First-principles data

2,4-pentanedione (enol tautomer) on bare Pt(111), adsorbed without dissociation, 0.94/nm² by vdW-DF2 → d_min(C_ads-Pt_surf) 2.26 Å